Simulation summary

Compound & Space group & Theory & Result \\
\hline
orthorhombic BaSrAgGe$_{3}$ & Fmmm & DFT-r2SCAN & unscreened plasma energy of the conduction electrons 1.48 eV; smallest principal Drude plasma energy ħω_p 1.18 eV; lowest volume plasmon energy E$_{p}$ 11.66 eV; absorptance averaged over the solar spectrum in the opaque limit 57 %; VLT (10 nm film) 29 %; width of the hyperbolic region 0.00 eV \\
tetragonal ZrCr$_{2}$ & I4$_{1}$/amd & DFT-r2SCAN & unscreened plasma energy of the conduction electrons 2.74 eV; smallest principal Drude plasma energy ħω_p 2.66 eV; lowest volume plasmon energy E$_{p}$ 9.08 eV; absorptance averaged over the solar spectrum in the opaque limit 42 %; VLT (10 nm film) 18 %; width of the hyperbolic region 0.00 eV \\
cubic AgNi$_{5}$Te$_{8}$ & F$\bar{4}$3m & DFT-r2SCAN & unscreened plasma energy of the conduction electrons 3.42 eV; lowest volume plasmon energy E$_{p}$ 17.32 eV; localized surface plasmon resonance quality factor −ε$_{1}$/ε$_{2}$ at 633 nm 0.35; absorptance averaged over the solar spectrum in the opaque limit 40 %; VLT (10 nm film) 36 %; average imaginary part of the interband relative permittivity (800–2500 nm) 38 \\
CuNiCo4Se8 & F-43m & DFT-r2SCAN & unscreened plasma energy of the conduction electrons 2.70 eV; lowest volume plasmon energy E$_{p}$ 20.80 eV; absorptance averaged over the solar spectrum in the opaque limit 51 %; VLT (10 nm film) 27 %; average imaginary part of the interband relative permittivity (800–2500 nm) 21 \\